Within r2SCAN with a full core hole, an O atom (neighbours In at 2.02 Å (which has 4 O), In at 2.07 Å (5 O), In at 2.19 Å (5 O); 2.58 Å from the defect) at an O vacancy (charge +2; the missing O was bonded to 4 In; nearest metals In at 2.3 Å, In at 2.5 Å, In at 2.6 Å, In at 2.9 Å and In at 3.2 Å) in amorphous In-Ga-Zn oxide (In:Ga:Zn = 3:2:1) (1 eV broadening, energy scale calibrated to ZnO's measured peak) (remark: such values missed their lab check; a learned potential made the glass) is found to have a rising-edge energy at 0.25 Mb in the O K-edge absorption spectrum of 530.54 eV, an intensity-weighted mean energy of the O K-edge absorption (528–548 eV) of 538.12 eV, an O K-edge XAS peak position (1st of 3 peaks) of 532.3 eV, a hν at the 2nd of 3 O K-edge absorption maxima of 536.3 eV and an O K-edge absorption peak energy (3rd of 3 peaks) of 540.6 eV.
A hydroxyl's O at interstitial H (charge +1) in amorphous InGaZnO4 was studied in r2SCAN with half a core hole (remark: such values missed their lab check; a learned potential made the glass; some sites aren't minima in HSE06; some sites include a lasting rearrangement of the glass), where its O K-edge XAS onset energy averaged over the 4 sites coordinated by 2 In (at a cross section of 0.25 Mb, broadened by 1 eV, aligned to the experimental ZnO peak) equals 533.18 eV, its O K-edge absorption onset averaged over the 7 sites bonded to 2 In and 1 Ga (0.25 Mb threshold, 1 eV broadening, calibrated to the measured ZnO peak) equals 533.59 eV and its O K-edge absorption onset averaged over the 9 sites bonded to 1 In and 1 Ga (0.25 Mb threshold, 1 eV broadening, calibrated to the measured ZnO peak) equals 533.44 eV.
An O atom (neighbours Ga at 1.91 Å (which has 4 O), Ga at 1.95 Å (4 O), In at 2.15 Å (5 O); 1.7 Å from the defect) at an O vacancy (charge +2; the missing O was bonded to 1 In and 2 Ga; nearest metals Ga at 1.8 Å, In at 2.1 Å, Ga at 2.6 Å, Ga at 3.2 Å and In at 3.3 Å) in amorphous ternary oxide containing indium and gallium in a mole ratio of 1 to 2 (1 eV broadening, energies calibrated against the measured ZnO peak) was studied in r2SCAN with a full core hole (remark: such values missed their lab check; a learned potential made the glass; includes a lasting rearrangement of the glass), where its rising-edge energy at 0.25 Mb in the O K-edge absorption spectrum equals 532.11 eV, its intensity-weighted mean energy of the O K-edge absorption (528–548 eV) equals 538.48 eV, its O K-edge XAS peak position (1st of 3 peaks) equals 533.3 eV, its hν at the 2nd of 3 O K-edge absorption maxima equals 537.2 eV and its O K-edge absorption peak energy (3rd of 3 peaks) equals 543.2 eV.
Within LAK with a full core hole on r2SCAN geometries, an O atom (neighbours Zn at 1.94 Å (which has 4 O), Zn at 1.96 Å (4 O), In at 2.09 Å (6 O), In at 2.29 Å (5 O)) in amorphous 3:1:1 indium-gallium-zinc oxide (defect-free quenched configuration #6, spectral broadening 1 eV, measured ZnO peak used as the energy calibration standard) (remark: such values missed their lab check; a learned potential made the glass) is found to have a rising-edge energy at 0.25 Mb in the O K-edge absorption spectrum of 531.71 eV, an intensity-weighted mean energy of the O K-edge absorption (528–548 eV) of 538.55 eV, an O K-edge XAS peak position (1st of 4 peaks) of 534.1 eV, a hν at the 2nd of 4 O K-edge absorption maxima of 537.8 eV, an O K-edge absorption peak energy (3rd of 4 peaks) of 542.4 eV and an E_peak (O K-edge XAS, peak 4 of 4) of 545.0 eV.
An O atom (neighbours In at 2.08 Å (which has 5 O), In at 2.20 Å (6 O), In at 2.29 Å (5 O), In at 2.45 Å (6 O); 2.32 Å from the defect) at an O vacancy (charge +2; the missing O was bonded to 4 In; nearest metals In at 2.5 Å, In at 2.5 Å, In at 2.5 Å, In at 2.7 Å and In at 3.5 Å) in amorphous In2O3 (1 eV broadening, energy scale calibrated to ZnO's measured peak) was studied in LAK with a full core hole on r2SCAN geometries (remark: such values missed their lab check; a learned potential made the glass), where its rising-edge energy at 0.25 Mb in the O K-edge absorption spectrum equals 530.54 eV, its intensity-weighted mean energy of the O K-edge absorption (528–548 eV) equals 537.99 eV, its O K-edge XAS peak position (1st of 4 peaks) equals 531.9 eV, its hν at the 2nd of 4 O K-edge absorption maxima equals 533.3 eV, its O K-edge absorption peak energy (3rd of 4 peaks) equals 538.1 eV and its E_peak (O K-edge XAS, peak 4 of 4) equals 545.5 eV.
An O atom (neighbours Ga at 1.81 Å (which has 5 O), Ga at 1.83 Å (5 O), In at 2.09 Å (6 O)) in amorphous In-Ga-Zn oxide (In:Ga:Zn = 2:3:1) (defect-free, quenched sample 6, 1 eV broadening, energy scale calibrated to ZnO's measured peak) was studied in LAK with a full core hole on r2SCAN geometries (remark: such values missed their lab check; a learned potential made the glass), where its rising-edge energy at 0.25 Mb in the O K-edge absorption spectrum equals 532.33 eV, its intensity-weighted mean energy of the O K-edge absorption (528–548 eV) equals 539.30 eV, its O K-edge XAS peak position (1st of 4 peaks) equals 534.1 eV, its hν at the 2nd of 4 O K-edge absorption maxima equals 536.9 eV, its O K-edge absorption peak energy (3rd of 4 peaks) equals 539.1 eV and its E_peak (O K-edge XAS, peak 4 of 4) equals 541.7 eV.
An O atom (neighbours Ga at 1.89 Å (which has 4 O), Ga at 1.94 Å (4 O), In at 2.39 Å (6 O); 3.24 Å from the defect) at an O vacancy (charge 0; the missing O was bonded to 1 In and 2 Ga; nearest metals In at 1.7 Å, Ga at 1.8 Å, Ga at 2.5 Å, Ga at 3.3 Å and In at 3.4 Å) in amorphous In-Ga oxide (In:Ga = 2:1) (1 eV broadening, energy scale calibrated to ZnO's measured peak) was studied in r2SCAN with a full core hole (remark: such values missed their lab check; a learned potential made the glass; includes a lasting rearrangement of the glass), where its rising-edge energy at 0.25 Mb in the O K-edge absorption spectrum equals 531.81 eV, its intensity-weighted mean energy of the O K-edge absorption (528–548 eV) equals 538.50 eV, its O K-edge XAS peak position (1st of 3 peaks) equals 533.9 eV, its hν at the 2nd of 3 O K-edge absorption maxima equals 538.5 eV and its O K-edge absorption peak energy (3rd of 3 peaks) equals 545.0 eV.
An O atom (neighbours Zn at 1.93 Å (which has 5 O), In at 2.12 Å (5 O), In at 2.14 Å (6 O), In at 2.36 Å (6 O)) in amorphous In-Ga-Zn oxide (In:Ga:Zn = 3:1:2) (defect-free, quenched sample 7, 1 eV broadening, energy scale calibrated to ZnO's measured peak) was studied in LAK with a full core hole on r2SCAN geometries (remark: such values missed their lab check; a learned potential made the glass), where its rising-edge energy at 0.25 Mb in the O K-edge absorption spectrum equals 531.68 eV, its intensity-weighted mean energy of the O K-edge absorption (528–548 eV) equals 538.59 eV, its O K-edge XAS peak position (1st of 3 peaks) equals 533.0 eV, its hν at the 2nd of 3 O K-edge absorption maxima equals 534.9 eV and its O K-edge absorption peak energy (3rd of 3 peaks) equals 539.5 eV.
Within r2SCAN with half a core hole, an O atom (of a hydroxyl; neighbours Ga at 1.86 Å (which has 4 O), Zn at 1.97 Å (4 O); H at 1.018 Å; 1.02 Å from the defect) at interstitial H (charge +1; as a hydroxyl; nearest metals Ga at 2.2 Å, Zn at 2.3 Å, Zn at 2.3 Å, Zn at 2.7 Å and Zn at 2.8 Å) in amorphous 1:3:6 indium-gallium-zinc oxide (1 eV broadening, energies calibrated against the measured ZnO peak) (remark: such values missed their lab check; a learned potential made the glass; includes a lasting rearrangement of the glass) is found to have a rising-edge energy at 0.25 Mb in the O K-edge absorption spectrum of 534.02 eV, an intensity-weighted mean energy of the O K-edge absorption (528–548 eV) of 540.44 eV, an O K-edge XAS peak position (1st of 4 peaks) of 537.9 eV, a hν at the 2nd of 4 O K-edge absorption maxima of 540.2 eV, an O K-edge absorption peak energy (3rd of 4 peaks) of 542.6 eV and an E_peak (O K-edge XAS, peak 4 of 4) of 546.8 eV.
A random O atom in amorphous 1:2:1 indium-gallium-zinc oxide (defect-free) was studied in r2SCAN with half a core hole (remark: such values missed their lab check; a learned potential made the glass), where its O K-edge XAS onset energy averaged over 64 sites (at a cross section of 0.25 Mb, broadened by 1 eV, aligned to the experimental ZnO peak) equals 532.26 eV, its O K-edge XANES onset energy (minimum across 64 sites, 0.25 Mb cross-section criterion, 1 eV broadening, energy scale aligned with the measured ZnO peak) equals 530.89 eV, its highest O K-edge XAS onset energy among 64 sites (at a cross section of 0.25 Mb, broadened by 1 eV, aligned to the experimental ZnO peak) equals 533.45 eV, its 1σ spread in the O K-edge onset energy across 64 sites equals 0.53 eV, its O K-edge absorption onset averaged over the 6 sites bonded to 2 Ga and 1 Zn (0.25 Mb threshold, 1 eV broadening, calibrated to the measured ZnO peak) equals 532.80 eV and its O K-edge XAS onset energy averaged over the 3 sites coordinated by 3 Ga (at a cross section of 0.25 Mb, broadened by 1 eV, aligned to the experimental ZnO peak) equals 533.06 eV.
Within r2SCAN with a full core hole, an O atom (neighbours Ga at 1.82 Å (which has 4 O), Zn at 1.99 Å (4 O), Zn at 2.07 Å (4 O), Zn at 2.10 Å (4 O)) in amorphous Ga-Zn oxide (Ga:Zn = 1:5) (defect-free, quenched sample 5, 1 eV broadening, energy scale calibrated to ZnO's measured peak) (remark: such values missed their lab check; a learned potential made the glass) is found to have a rising-edge energy at 0.25 Mb in the O K-edge absorption spectrum of 532.43 eV, an intensity-weighted mean energy of the O K-edge absorption (528–548 eV) of 538.70 eV, an O K-edge XAS peak position (1st of 3 peaks) of 534.9 eV, a hν at the 2nd of 3 O K-edge absorption maxima of 538.1 eV and an O K-edge absorption peak energy (3rd of 3 peaks) of 544.0 eV.
The mean spectrum of 8 random O atoms in amorphous ternary oxide containing indium and gallium in a mole ratio of 1 to 5 (defect-free quenched configuration #3, spectral broadening 1 eV, measured ZnO peak used as the energy calibration standard) was studied in LAK with a full core hole on r2SCAN geometries (remark: such values missed their lab check; a learned potential made the glass), where its rising-edge energy at 0.25 Mb in the O K-edge absorption spectrum equals 532.54 eV, its intensity-weighted mean energy of the O K-edge absorption (528–548 eV) equals 538.72 eV, its O K-edge XAS peak position (1st of 2 peaks) equals 534.5 eV and its hν at the 2nd of 2 O K-edge absorption maxima equals 539.4 eV.
Within r2SCAN with half a core hole, an O atom (neighbours Ga at 1.85 Å (which has 4 O), Ga at 1.92 Å (5 O), Zn at 2.02 Å (4 O)) in amorphous ternary oxide containing gallium and zinc in a mole ratio of 5 to 1 (defect-free quenched configuration #8, spectral broadening 1 eV, measured ZnO peak used as the energy calibration standard) (remark: such values missed their lab check; a learned potential made the glass) is found to have a rising-edge energy at 0.25 Mb in the O K-edge absorption spectrum of 532.78 eV, an intensity-weighted mean energy of the O K-edge absorption (528–548 eV) of 539.07 eV, an O K-edge XAS peak position (1st of 3 peaks) of 534.9 eV, a hν at the 2nd of 3 O K-edge absorption maxima of 538.5 eV and an O K-edge absorption peak energy (3rd of 3 peaks) of 540.6 eV.
An O atom (neighbours Ga at 1.81 Å (which has 4 O), Zn at 1.93 Å (4 O), Ga at 1.93 Å (5 O); 3.43 Å from the defect) at an O vacancy (charge +2; the missing O was bonded to 2 Ga and 1 Zn; nearest metals Ga at 1.9 Å, Ga at 2.0 Å, Zn at 2.0 Å, Zn at 3.2 Å and Ga at 3.3 Å) in amorphous ternary oxide containing gallium and zinc in a mole ratio of 2 to 1 (1 eV broadening, energies calibrated against the measured ZnO peak) was studied in LAK with a full core hole on r2SCAN geometries (remark: such values missed their lab check; a learned potential made the glass; includes a lasting rearrangement of the glass), where its rising-edge energy at 0.25 Mb in the O K-edge absorption spectrum equals 532.17 eV, its intensity-weighted mean energy of the O K-edge absorption (528–548 eV) equals 538.79 eV, its O K-edge XAS peak position (1st of 3 peaks) equals 534.1 eV, its hν at the 2nd of 3 O K-edge absorption maxima equals 538.0 eV and its O K-edge absorption peak energy (3rd of 3 peaks) equals 541.6 eV.
Within r2SCAN with a full core hole, an O atom (neighbours Zn at 1.92 Å (which has 4 O), Zn at 1.95 Å (4 O), In at 2.09 Å (6 O); 3.96 Å from the defect) at an O vacancy (charge 0; the missing O was bonded to 2 In and 2 Zn; nearest metals In at 1.5 Å, Zn at 1.9 Å, In at 2.6 Å, Zn at 3.0 Å and Zn at 3.0 Å) in amorphous ternary oxide containing indium and zinc in a mole ratio of 1 to 2 (1 eV broadening, energies calibrated against the measured ZnO peak) (remark: such values missed their lab check; a learned potential made the glass) is found to have a rising-edge energy at 0.25 Mb in the O K-edge absorption spectrum of 531.25 eV, an intensity-weighted mean energy of the O K-edge absorption (528–548 eV) of 538.61 eV, an O K-edge XAS peak position (1st of 3 peaks) of 532.8 eV, a hν at the 2nd of 3 O K-edge absorption maxima of 537.6 eV and an O K-edge absorption peak energy (3rd of 3 peaks) of 543.8 eV.